At the r2SCAN level, a (10$\bar{1}$4)-oriented surface of Zr-Ta-Co compound Zr$_3$TaCo$_8$ (space group R3m) shows an E$_{surf}$ of 2.43 J/m^2. According to r2SCAN, a (112)-oriented surface of Co-Sn compound CoSn$_2$ (space group I4/mcm) has an E$_{surf}$ of 0.71 J/m^2.